Relaxed structures from a DFT study of interstitial O near the interface of HfO2/SiO2 on Si(001)

They can include metastable forms and reference structures, such as a clean host or a free molecule. Learned potentials proposed many of the starting structures, and made any amorphous part.

A periodic cell (H4Hf33O131Si122), relaxed in r2SCAN:
290
Lattice="10.8885 0 0 0 10.8885 0 1.0762 -0.3654 37.9438" pbc="T T T"
O 2.862 2.744 0.17
O 8.322 8.131 0.208
Si 9.477 9.276 0.223
Si 4.048 3.864 0.261
Si 2.018 7.056 0.335
Si 1.599 1.743 0.407
Si 4.117 9.406 0.407
Si 7.527 1.807 0.536
Si 7.209 6.979 0.468
Si 9.199 3.595 0.588
Si 0.258 8.159 1.517
Si 2.839 0.068 1.611
Si 5.693 2.793 1.636
Si 8.506 0.034 1.691
Si 3.044 5.48 1.699
Si 5.647 8.208 1.731
Si 0.112 2.781 1.849
Si 8.32 5.399 1.784
Si 4.287 1.398 2.968
Si 9.797 6.814 2.981
Si 1.537 9.544 2.987
Si 7.051 9.593 3.03
Si 6.938 4.119 3.148
Si 1.576 4.181 3.059
Si 4.35 6.822 3.117
Si 9.79 1.312 3.187
Si 5.646 0.048 4.379
Si 8.359 2.726 4.441
Si 2.945 2.763 4.373
Si 0.227 5.514 4.434
Si 2.921 8.21 4.382
Si 8.418 8.188 4.361
Si 0.268 -0.032 4.488
Si 5.656 5.487 4.527
Si 1.618 1.397 5.787
Si 6.99 1.385 5.788
Si 4.264 4.107 5.807
Si 9.745 4.118 5.773
Si 1.578 6.871 5.786
Si 7.069 6.859 5.8
Si 9.745 9.521 5.796
Si 4.297 9.566 5.76
Si 8.372 0.019 7.123
Si 0.228 2.759 7.137
Si 2.923 5.502 7.144
Si 5.672 8.213 7.141
Si 2.966 0.045 7.166
Si 5.648 2.757 7.155
Si 8.404 5.476 7.171
Si 0.216 8.189 7.176
Si 4.321 1.407 8.543
Si 9.726 1.394 8.481
Si 1.573 4.149 8.505
Si 7.011 4.113 8.518
Si 4.306 6.84 8.507
Si 1.585 9.561 8.515
Si 7.032 9.57 8.515
Si 9.755 6.836 8.552
Si 5.702 0.049 9.892
Si 11.069 0.028 9.85
Si 8.367 2.734 9.877
Si 2.96 2.822 9.865
Si 5.655 5.474 9.89
Si 11.115 5.481 9.91
Si 2.967 8.214 9.885
Si 8.367 8.2 9.899
Si 1.575 1.414 11.116
Si 9.704 4.115 11.22
Si 4.366 9.568 11.237
Si 7.037 1.388 11.308
Si 4.323 4.136 11.312
Si 6.994 6.838 11.259
Si 1.608 6.854 11.252
Si 9.727 9.571 11.267
Si 2.983 0.136 12.46
Si 11.085 2.728 12.52
Si 8.356 5.476 12.61
Si 11.124 8.227 12.597
Si 8.322 -0.021 12.735
Si 5.672 2.733 12.7
Si 2.97 5.54 12.668
Si 5.692 8.209 12.68
Si 1.559 4.082 13.84
Si 1.659 9.673 13.78
Si 9.876 1.26 13.893
Si 9.751 6.858 13.918
Si 4.279 1.353 14.017
Si 7.002 4.134 14.044
Si 4.257 6.956 14.099
Si 7.01 9.507 14.21
Si 10.938 5.275 15.132
Si 2.681 2.589 15.233
Si 0.58 0.275 15.293
Si 3.275 8.826 15.29
Si 5.114 10.44 15.311
Si 5.862 5.803 15.445
Si 8.293 7.874 15.466
O 1.607 1.451 15.742
O 9.813 4.203 15.683
Si 8.42 3.36 15.789
O 7.115 6.788 15.754
H 0.828 5.955 16.189
O 8.774 1.896 16.534
O 3.186 3.395 16.541
O 11.19 10.25 16.599
H 5.405 -0.021 16.708
O 2.481 8.672 16.728
O 5.174 5.512 16.861
O 9.029 8.098 16.906
O 7.528 3.783 17.129
Si 1.312 9.428 17.608
Si 8.254 2.567 18.007
O 1.083 4.079 18.001
O 10.048 5.902 18.032
Si 2.641 3.629 18.071
Si 9.841 7.504 18.202
O 11.262 8.301 18.299
Si 4.97 5.594 18.477
O 2.057 10.463 18.588
O 9.527 3.286 18.706
Si 10.6 4.525 18.748
O 3.539 4.822 18.705
O 2.776 2.191 18.794
O 7.382 1.585 18.926
O 5.098 7.125 19.032
O 6.12 4.732 19.225
Si 2.102 0.916 19.549
O 8.952 7.756 19.542
O 11.436 1.293 19.826
O 6.624 9.993 19.846
Si 7.465 0.469 20.18
O 9.099 0.28 20.298
O 10.845 4.839 20.288
Hf 5.884 8.205 20.544
Si 6.442 4.73 20.816
O 2.888 0.611 20.896
Si 10.363 1.012 20.989
O 7.884 4.146 21.157
Si 9.066 7.922 21.164
O 6.397 6.292 21.321
O 5.239 3.9 21.526
O 7.033 1.094 21.59
O 3.394 5.768 21.619
O 10.2 8.861 21.663
O 4.34 8.241 21.822
O 7.596 8.363 21.775
O 10.07 2.384 21.866
Hf 9.757 4.418 21.856
O 9.217 6.483 21.947
O 1.677 7.804 21.947
O 2.773 3.164 22.213
Si 3.871 4.334 22.238
O 10.988 0.215 22.257
Si 3.102 7.217 22.276
O 4.951 -0.215 22.674
Hf 3.22 0.997 22.817
Hf 0.692 9.199 23.059
O 11.307 4.823 23.151
Hf 7.517 6.621 23.244
O 2.54 9.948 23.345
Hf 6.455 0.887 23.484
O 4.891 2.152 23.697
O 1.556 1.764 23.755
O 6.457 4.987 23.785
Hf 10.428 1.496 23.909
O 3.784 4.639 23.87
O 8.861 4.833 23.905
O 3.349 7.23 23.942
O 8.39 1.992 23.962
O 5.879 7.566 24.018
Hf 4.501 9.211 24.005
Hf 1.826 3.775 24.177
O 11.462 7.777 24.552
Hf 10.408 5.997 24.721
O 8.701 7.403 24.718
O 10.617 10.562 24.692
O 6.285 10.117 24.758
Hf 7.503 3.581 24.965
Hf 5.039 5.921 24.964
O 3.719 0.413 25.09
O 10.956 3.062 25.244
O 1.356 5.475 25.478
O 6.573 1.637 25.559
Hf 4.539 2.234 25.791
O 2.687 3.013 25.922
O 5.601 4.039 25.924
Hf 2.156 7.321 25.927
O 3.707 8.785 25.918
O 6.681 6.274 26.322
O 3.746 6.041 26.473
O 8.588 9.733 26.486
O 9.741 5.973 26.586
Hf 6.808 -0.246 26.672
Hf 8.275 7.564 26.727
Hf 10.508 10.399 26.741
O 1.432 0.754 26.84
O 1.259 9.09 26.806
Hf 3.016 10.456 26.832
O 7.98 3.724 26.878
O 9.904 1.425 27.009
Hf 0.909 2.695 27.127
O 4.707 0.818 27.371
O 6.446 8.826 27.518
Hf 6.483 4.876 27.853
O 1.928 6.898 28.023
O 9.958 7.917 27.988
O 7.266 1.065 28.176
O 10.358 3.889 28.19
Hf 8.845 2.464 28.338
O 2.2 3.79 28.314
O 4.889 3.57 28.375
Hf 3.335 5.473 28.443
O 7.997 6.14 28.535
Hf 9.924 5.838 28.715
O 5.195 6.352 28.82
O 2.772 9.675 28.808
O 10.612 10.309 28.843
Hf 0.825 8.49 28.923
Hf 5.585 1.797 29.182
O 0.916 1.848 29.346
Hf 5.739 8.31 29.342
O 7.27 3.428 29.382
O 5.379 10.458 29.691
O 3.703 1.471 29.894
O 11.054 6.926 30.088
O 9.259 1.854 30.249
Hf 2.355 2.956 30.173
O 7.353 8.206 30.337
O 2.917 5.107 30.358
Hf 10.882 0.472 30.545
Hf 3.546 10.322 30.483
O 9.518 4.637 30.741
O 0.957 9.345 30.844
O 4.374 8.431 30.86
O 5.842 2.464 31.232
Hf 7.911 3.217 31.352
O 1.926 0.838 31.61
O 1.056 3.687 31.631
Si 10.571 4.489 31.944
Si 7.7 8.401 31.9
O 3.499 3.371 32.056
O 7.072 4.9 32.072
Hf 11.16 7.855 32.082
O 2.384 7.2 32.244
O 9.166 7.846 32.164
O 9.88 0.063 32.256
O 7.452 9.943 32.305
Hf 2.508 5.173 32.42
Si 4.823 2.581 32.499
O 7.822 1.703 32.63
O 11.225 5.808 32.601
O 6.503 7.574 32.73
O 3.213 9.825 32.691
Si 8.411 0.233 32.9
O 4.243 1.119 32.925
O 4.726 5.93 32.933
Hf 4.057 7.94 32.91
Si 2.739 0.459 32.984
O 9.786 3.577 33.074
Si 6.375 5.925 33.069
O 5.434 3.305 33.837
O 11.197 8.696 33.898
O 1.926 0.761 34.321
O 2.431 5.19 34.401
O 8.269 0.057 34.536
O 7.185 5.831 34.495
Si 9.992 3.432 34.718
O 3.422 7.616 34.796
O 11.512 2.875 35.094
O 9.261 7.457 35.242
O 8.802 2.505 35.27
O 9.637 4.902 35.292
Si 10.763 8.125 35.326
Si 1.958 1.943 35.434
O 3.489 2.527 35.357
Si 5.114 2.787 35.355
Si 8.485 6.051 35.45
Si 2.449 6.452 35.402
Si 7.819 1.236 35.536
O 6.206 1.568 35.528
O 11.833 6.981 35.735
O 5.442 3.797 36.61
O 10.805 9.217 36.578
O 1.864 1.262 36.916
O 2.886 5.896 36.884
O 7.865 5.999 36.964
O 8.159 0.778 37.052
H 10.783 3.671 37.219
H 5.847 9.622 37.15
O 4.111 7.907 37.882

A periodic cell (H4Hf33O131Si122, charge -2), relaxed in r2SCAN:
290
Lattice="10.8885 0 0 0 10.8885 0 1.0762 -0.3654 37.9438" pbc="T T T"
O 2.88 2.698 0.138
O 8.344 8.081 0.186
Si 9.482 9.244 0.248
Si 4.053 3.83 0.282
Si 1.611 1.709 0.416
Si 2.023 7.028 0.352
Si 4.13 9.364 0.428
Si 7.217 6.949 0.489
Si 7.528 1.773 0.556
Si 9.204 3.552 0.608
Si 0.267 8.125 1.536
Si 2.848 0.026 1.621
Si 8.504 -0.007 1.706
Si 5.697 2.755 1.655
Si 3.043 5.44 1.708
Si 8.326 5.36 1.796
Si 5.659 8.169 1.753
Si 0.126 2.738 1.859
Si 4.299 1.349 2.987
Si 9.812 6.766 3
Si 1.556 9.499 3.008
Si 1.59 4.129 3.078
Si 4.362 6.771 3.13
Si 7.065 9.543 3.057
Si 9.809 1.261 3.196
Si 6.954 4.072 3.168
Si 5.66 -0.005 4.399
Si 2.959 2.711 4.393
Si 8.435 8.135 4.384
Si 2.94 8.157 4.402
Si 8.38 2.671 4.453
Si 5.667 5.436 4.541
Si 0.243 5.46 4.451
Si 0.283 10.806 4.506
Si 1.639 1.34 5.808
Si 7.018 1.325 5.804
Si 4.285 4.05 5.826
Si 9.768 4.055 5.793
Si 1.599 6.81 5.805
Si 7.084 6.8 5.819
Si 4.319 9.507 5.786
Si 9.769 9.464 5.817
Si 8.398 -0.043 7.148
Si 2.989 -0.013 7.186
Si 0.251 2.696 7.163
Si 5.678 2.695 7.163
Si 2.944 5.439 7.168
Si 8.418 5.407 7.183
Si 0.237 8.123 7.191
Si 5.698 8.155 7.168
Si 9.759 1.32 8.513
Si 7.045 4.031 8.541
Si 1.601 4.079 8.536
Si 4.338 6.769 8.534
Si 1.615 9.486 8.528
Si 7.067 9.505 8.549
Si 4.364 1.347 8.554
Si 9.767 6.763 8.558
Si 11.105 -0.063 9.865
Si 5.735 -0.01 9.915
Si 8.394 2.652 9.914
Si 3.02 2.757 9.88
Si 5.694 5.393 9.906
Si 11.122 5.414 9.917
Si 8.395 8.113 9.927
Si 2.997 8.15 9.901
Si 1.632 1.337 11.1
Si 1.627 6.774 11.245
Si 9.728 4.045 11.252
Si 4.358 4.086 11.349
Si 7.007 6.76 11.296
Si 4.419 9.491 11.256
Si 9.748 9.482 11.296
Si 7.07 1.303 11.369
Si 3.038 0.056 12.457
Si 11.158 2.629 12.458
Si 11.179 8.151 12.608
Si 5.723 2.693 12.748
Si 8.361 5.394 12.656
Si 3.049 5.556 12.671
Si 5.643 8.056 12.719
Si 8.37 10.74 12.764
Si 1.654 4.008 13.736
Si 1.773 9.553 13.803
Si 9.918 1.217 13.892
Si 9.814 6.752 13.933
Si 4.345 1.264 14.029
Si 7.123 3.99 14.156
Si 4.427 6.713 14.224
Si 7.028 9.31 14.211
Si 11.024 5.119 15.07
Si 0.689 0.176 15.177
Si 2.732 2.543 15.19
Si 8.903 2.801 15.201
Si 3.368 8.641 15.239
Si 5.154 10.297 15.283
Si 8.356 7.704 15.517
O 1.648 1.412 15.684
O 9.954 3.998 15.671
H 0.9 5.795 16.142
O 7.487 6.447 16.089
Si 6.581 5.096 16.183
O 3.15 3.394 16.525
O 8.512 1.964 16.573
O 11.269 10.247 16.563
H 5.435 -0.158 16.684
O 2.565 8.65 16.731
O 5.226 5.595 16.947
O 9.115 8.233 16.884
O 7.183 4.002 17.254
Si 1.396 9.44 17.554
Si 8.04 2.788 17.9
Si 2.577 3.666 18.023
O 1.004 4.054 17.992
O 10.071 6.002 17.97
Si 9.898 7.606 18.164
O 11.33 8.36 18.327
Si 4.849 5.686 18.516
O 9.349 3.461 18.597
O 2.093 10.501 18.576
Si 10.519 4.59 18.658
O 3.413 4.912 18.672
O 2.746 2.26 18.815
O 7.271 1.778 18.929
O 4.982 7.218 19.103
O 5.955 4.826 19.336
Si 2.067 0.958 19.506
O 8.987 7.821 19.519
O 11.389 1.317 19.787
O 6.539 10.129 19.856
Si 7.376 0.634 20.132
O 10.753 4.88 20.223
O 9.006 0.4 20.283
Hf 5.821 8.326 20.536
O 2.815 0.687 20.898
Si 10.305 1.086 20.945
Si 6.359 4.826 20.883
Si 9.04 7.996 21.13
O 7.815 4.263 21.21
O 6.315 6.391 21.379
O 6.955 1.223 21.576
O 5.198 3.964 21.624
O 3.352 5.848 21.64
O 7.564 8.437 21.731
O 10.15 8.944 21.674
O 10.032 2.463 21.838
Hf 9.718 4.501 21.806
O 4.293 8.337 21.855
O 9.19 6.569 21.952
O 1.632 7.878 21.961
O 10.924 0.296 22.234
O 2.711 3.252 22.234
Si 3.813 4.416 22.27
Si 3.061 7.302 22.285
O 4.901 -0.132 22.67
Hf 3.162 1.068 22.791
Hf 11.53 9.283 23.049
O 11.251 4.891 23.145
Hf 7.474 6.698 23.223
O 2.492 10.031 23.35
Hf 6.407 0.979 23.459
O 4.832 2.226 23.707
O 1.507 1.829 23.756
O 6.412 5.071 23.806
Hf 10.378 1.573 23.867
O 3.723 4.721 23.901
O 8.811 4.918 23.917
O 8.346 2.076 23.954
O 3.305 7.31 23.955
O 5.843 7.648 24.034
Hf 4.459 9.295 24.004
Hf 1.768 3.843 24.178
O 11.417 7.859 24.551
Hf 10.359 6.078 24.702
O 8.655 7.486 24.719
O 6.256 10.197 24.739
O 10.566 10.646 24.681
Hf 7.468 3.664 24.963
Hf 5.001 6.006 24.972
O 3.69 0.467 25.104
O 10.909 3.124 25.244
O 1.303 5.55 25.471
O 6.533 1.713 25.556
Hf 4.499 2.302 25.781
O 2.641 3.074 25.921
O 5.56 4.111 25.939
Hf 2.112 7.391 25.917
O 3.672 8.849 25.927
O 6.639 6.346 26.339
O 3.698 6.108 26.476
O 8.554 9.803 26.486
O 9.698 6.044 26.578
Hf 6.772 -0.173 26.652
Hf 8.236 7.632 26.719
Hf 10.477 10.468 26.725
O 1.399 0.814 26.839
O 1.221 9.154 26.807
Hf 2.987 10.52 26.839
O 7.942 3.79 26.883
O 9.873 1.488 27.02
Hf 0.869 2.755 27.117
O 4.677 0.886 27.374
O 6.408 8.901 27.513
Hf 6.443 4.935 27.858
O 1.883 6.96 28.022
O 9.914 7.977 27.992
O 7.234 1.128 28.169
O 10.322 3.951 28.186
Hf 8.809 2.527 28.337
O 2.16 3.855 28.308
O 4.85 3.634 28.394
Hf 3.292 5.539 28.44
O 7.961 6.191 28.545
Hf 9.887 5.899 28.707
O 5.154 6.417 28.818
O 2.737 9.731 28.817
O 10.58 10.368 28.837
Hf 11.67 8.548 28.923
Hf 5.554 1.854 29.181
O 0.889 1.906 29.346
Hf 5.709 8.37 29.336
O 7.234 3.481 29.387
O 5.353 10.515 29.694
O 3.671 1.522 29.888
O 11.017 6.975 30.084
O 9.229 1.903 30.244
Hf 2.332 3.013 30.162
O 7.32 8.249 30.334
O 2.887 5.159 30.355
Hf 10.855 0.524 30.539
Hf 3.522 10.374 30.488
O 9.49 4.674 30.749
O 0.911 9.39 30.845
O 4.351 8.483 30.86
O 5.815 2.504 31.233
Hf 7.885 3.259 31.356
O 1.898 0.872 31.606
O 1.034 3.727 31.626
Si 10.546 4.523 31.949
Si 7.671 8.441 31.897
O 3.479 3.415 32.048
O 7.047 4.941 32.073
Hf 11.131 7.896 32.089
O 9.852 0.106 32.246
O 2.359 7.24 32.24
O 9.137 7.887 32.155
O 7.425 9.984 32.294
Hf 2.482 5.212 32.421
Si 4.796 2.619 32.502
O 7.797 1.739 32.623
O 11.2 5.845 32.598
O 6.481 7.614 32.734
O 3.18 9.858 32.69
Si 8.386 0.271 32.897
O 4.212 1.151 32.902
O 4.705 5.97 32.928
Hf 4.029 7.976 32.916
Si 2.707 0.494 32.982
O 9.773 3.601 33.077
Si 6.354 5.964 33.077
O 5.411 3.328 33.843
O 11.164 8.722 33.906
O 1.898 0.785 34.319
O 2.421 5.214 34.392
O 8.253 0.08 34.525
O 7.165 5.861 34.497
Si 9.979 3.449 34.728
O 3.398 7.637 34.792
O 11.501 2.893 35.092
O 9.24 7.471 35.236
O 3.474 2.541 35.343
O 8.787 2.517 35.262
O 9.618 4.92 35.287
Si 10.741 8.139 35.339
Si 1.945 1.955 35.45
Si 5.101 2.799 35.367
Si 2.434 6.466 35.411
Si 7.808 1.247 35.547
O 6.194 1.575 35.51
Si 8.464 6.067 35.465
O 11.811 6.984 35.709
O 5.438 3.794 36.62
O 10.8 9.212 36.594
O 1.865 1.256 36.913
O 2.869 5.897 36.877
O 8.155 0.776 37.047
O 7.849 5.995 36.97
H 10.767 3.615 37.225
H 5.861 9.574 37.165
O 4.131 7.862 37.88

A periodic cell (H4Hf33O131Si122, charge -2), relaxed in r2SCAN:
290
Lattice="10.8885 0 0 0 10.8885 0 1.0762 -0.3654 37.9438" pbc="T T T"
O 2.885 2.709 0.17
O 8.345 8.096 0.208
Si 9.49 9.251 0.238
Si 4.062 3.839 0.279
Si 2.03 7.028 0.346
Si 1.617 1.715 0.418
Si 4.135 9.37 0.409
Si 7.537 1.778 0.547
Si 7.223 6.955 0.482
Si 9.212 3.559 0.596
Si 0.272 8.129 1.52
Si 2.856 0.031 1.607
Si 5.707 2.763 1.643
Si 8.515 0.002 1.696
Si 3.053 5.449 1.705
Si 5.662 8.178 1.738
Si 8.333 5.365 1.784
Si 0.127 2.746 1.854
Si 4.305 1.357 2.966
Si 9.816 6.774 2.98
Si 1.559 9.505 2.987
Si 7.068 9.556 3.034
Si 1.592 4.141 3.061
Si 4.369 6.783 3.118
Si 9.81 1.271 3.186
Si 6.958 4.081 3.151
Si 5.662 0.005 4.375
Si 2.96 2.717 4.365
Si 8.379 2.682 4.435
Si 0.243 5.47 4.429
Si 8.436 8.144 4.356
Si 2.941 8.166 4.379
Si 5.673 5.445 4.523
Si 0.286 10.812 4.482
Si 1.638 1.348 5.777
Si 7.013 1.337 5.778
Si 4.282 4.057 5.794
Si 9.767 4.067 5.767
Si 1.599 6.82 5.776
Si 7.09 6.813 5.793
Si 4.318 9.518 5.756
Si 9.766 9.472 5.787
Si 8.394 -0.032 7.11
Si 0.247 2.702 7.125
Si 5.667 2.705 7.132
Si 2.941 5.446 7.13
Si 5.695 8.165 7.131
Si 2.983 -0.006 7.151
Si 8.424 5.424 7.154
Si 0.235 8.132 7.157
Si 9.75 1.332 8.472
Si 4.348 1.352 8.519
Si 1.595 4.085 8.49
Si 7.031 4.056 8.492
Si 4.329 6.781 8.488
Si 9.777 6.777 8.533
Si 1.603 9.501 8.491
Si 7.062 9.515 8.504
Si 11.091 -0.053 9.825
Si 8.377 2.678 9.846
Si 2.992 2.757 9.837
Si 5.725 -0.004 9.865
Si 5.683 5.417 9.862
Si 11.129 5.412 9.884
Si 8.399 8.138 9.881
Si 2.985 8.154 9.85
Si 1.601 1.345 11.068
Si 9.709 4.053 11.194
Si 1.624 6.79 11.212
Si 7.023 6.776 11.237
Si 4.387 9.506 11.198
Si 7.057 1.33 11.286
Si 4.357 4.075 11.28
Si 9.743 9.499 11.264
Si 3.004 0.055 12.409
Si 11.093 2.62 12.417
Si 8.365 5.41 12.597
Si 3.006 5.492 12.607
Si 11.152 8.138 12.579
Si 5.708 8.15 12.636
Si 8.359 -0.077 12.685
Si 5.716 2.698 12.673
Si 1.56 4.009 13.686
Si 1.718 9.565 13.75
Si 4.316 1.28 13.945
Si 9.825 1.277 13.904
Si 9.771 6.779 13.928
Si 7.044 4.07 14.076
Si 4.292 6.891 14.066
Si 7.031 9.453 14.153
Si 2.647 2.496 15.059
Si 10.976 5.139 15.067
Si 0.589 0.14 15.156
Si 8.776 2.885 15.209
Si 5.878 5.738 15.349
Si 3.326 8.75 15.251
Si 5.139 10.375 15.265
Si 8.282 7.824 15.451
O 1.59 1.361 15.571
O 9.894 4.021 15.641
O 7.124 6.719 15.722
H 0.905 5.76 16.128
O 3.034 3.338 16.382
O 8.299 2.05 16.525
O 11.221 10.221 16.55
H 5.433 -0.071 16.655
O 5.125 5.441 16.746
O 2.512 8.658 16.683
O 8.97 8.107 16.902
O 6.428 3.426 17.516
Si 1.31 9.352 17.553
Si 2.581 3.378 17.949
O 10.069 5.907 17.891
Si 7.827 2.7 17.957
O 1.057 3.976 18.058
Si 5.359 4.539 18.073
Si 9.82 7.485 18.162
O 11.262 8.216 18.199
O 9.16 3.536 18.409
O 2.639 1.883 18.523
O 3.856 4.16 18.599
Si 10.474 4.498 18.614
O 1.941 10.275 18.703
O 7.379 1.663 19.071
O 5.268 7.803 19.065
O 6.193 5.127 19.298
Si 2.022 0.786 19.532
O 9.039 7.695 19.566
O 11.401 1.306 19.855
O 6.613 10.211 20.01
O 10.664 4.747 20.179
Si 7.47 0.616 20.32
O 9.083 0.345 20.438
Hf 5.812 8.453 20.631
O 2.848 0.648 20.888
Si 6.393 4.962 20.883
Si 10.364 1.068 21.057
Si 9.143 7.977 21.175
O 7.833 4.358 21.257
O 5.216 4.006 21.484
O 6.291 6.452 21.499
O 10.293 8.961 21.57
O 7.07 1.306 21.72
O 3.325 5.816 21.658
O 7.722 8.419 21.838
O 10.067 2.449 21.925
Hf 9.733 4.489 21.86
O 9.337 6.571 22.046
O 4.225 8.33 22.002
O 1.603 7.784 22.071
O 2.769 3.205 22.217
Si 3.854 4.389 22.235
O 11.012 0.294 22.325
Si 3.054 7.248 22.356
O 4.937 -0.147 22.697
Hf 3.189 1.041 22.807
Hf 0.663 9.251 23.084
O 11.303 4.865 23.164
Hf 7.516 6.716 23.232
O 2.498 10.016 23.377
Hf 6.429 0.954 23.537
O 4.857 2.214 23.727
O 1.563 1.832 23.802
O 6.457 5.053 23.837
O 3.789 4.672 23.881
Hf 10.421 1.568 23.951
O 8.857 4.888 23.953
O 3.314 7.23 24.036
Hf 4.48 9.241 24.004
O 8.4 2.056 24.053
O 5.877 7.628 24.091
Hf 1.827 3.836 24.191
O 11.439 7.849 24.615
Hf 10.4 6.061 24.72
O 10.586 10.623 24.733
O 8.695 7.472 24.762
O 6.269 10.161 24.787
Hf 7.506 3.658 24.993
Hf 5.032 5.973 24.983
O 3.703 0.468 25.125
O 10.955 3.125 25.282
O 1.34 5.527 25.496
O 6.549 1.689 25.597
Hf 4.52 2.291 25.799
Hf 2.147 7.366 25.947
O 3.69 8.835 25.944
O 2.675 3.079 25.959
O 5.592 4.089 25.974
O 6.671 6.323 26.375
O 3.74 6.077 26.514
O 8.573 9.782 26.53
O 9.732 6.017 26.602
Hf 6.788 -0.202 26.684
Hf 8.266 7.607 26.739
O 1.252 9.14 26.848
Hf 10.498 10.44 26.759
Hf 3.012 10.507 26.848
O 1.421 0.802 26.872
O 7.97 3.771 26.921
O 9.9 1.468 27.041
Hf 0.901 2.743 27.138
O 4.694 0.874 27.405
O 6.421 8.876 27.544
Hf 6.47 4.92 27.882
O 9.953 7.958 28.012
O 1.916 6.936 28.06
O 7.256 1.105 28.203
O 10.351 3.926 28.221
O 2.182 3.839 28.346
Hf 8.833 2.504 28.354
O 4.868 3.626 28.434
Hf 3.328 5.516 28.462
O 7.996 6.162 28.578
Hf 9.921 5.879 28.716
O 2.769 9.71 28.838
O 5.183 6.4 28.861
Hf 11.706 8.53 28.942
O 10.601 10.348 28.877
Hf 5.574 1.837 29.196
O 0.914 1.885 29.386
O 7.254 3.453 29.415
Hf 5.73 8.351 29.359
O 5.372 10.494 29.724
O 3.696 1.503 29.925
O 11.039 6.96 30.115
Hf 2.357 2.993 30.188
O 9.249 1.883 30.274
O 2.912 5.143 30.389
O 7.348 8.235 30.353
Hf 3.54 10.355 30.506
Hf 10.876 0.508 30.564
O 9.508 4.652 30.779
O 4.37 8.464 30.892
O 0.953 9.373 30.872
O 5.838 2.48 31.261
Hf 7.906 3.237 31.366
O 1.925 0.854 31.64
O 1.055 3.709 31.656
Si 7.693 8.427 31.914
Si 10.567 4.505 31.971
O 3.497 3.395 32.082
O 7.067 4.922 32.089
Hf 11.152 7.875 32.089
O 9.157 7.877 32.188
O 9.876 0.086 32.279
O 2.375 7.224 32.27
O 7.441 9.97 32.317
Hf 2.499 5.196 32.431
Si 4.818 2.602 32.52
O 11.217 5.827 32.626
O 7.819 1.727 32.66
O 3.213 9.843 32.73
O 6.502 7.599 32.751
Si 8.406 0.255 32.914
Hf 4.051 7.961 32.926
Si 2.736 0.476 33.009
O 4.238 1.142 32.956
O 4.725 5.953 32.953
O 9.797 3.584 33.106
Si 6.372 5.948 33.083
O 5.433 3.322 33.861
O 11.196 8.708 33.917
O 1.92 0.771 34.345
O 2.433 5.194 34.415
O 8.267 0.062 34.548
O 7.186 5.846 34.508
Si 9.996 3.437 34.745
O 3.421 7.623 34.819
O 11.516 2.883 35.123
O 8.808 2.505 35.298
O 9.636 4.906 35.318
O 9.263 7.46 35.257
Si 10.766 8.127 35.339
O 3.491 2.535 35.378
Si 5.117 2.793 35.373
Si 2.451 6.453 35.416
O 6.208 1.572 35.54
Si 1.961 1.949 35.458
Si 8.484 6.056 35.465
Si 7.821 1.237 35.552
O 11.834 6.98 35.747
O 5.45 3.796 36.629
O 10.811 9.213 36.594
O 1.873 1.251 36.929
O 2.884 5.877 36.891
O 7.858 5.995 36.974
O 8.159 0.758 37.059
H 5.865 9.579 37.148
H 10.794 3.633 37.226
O 4.132 7.868 37.883
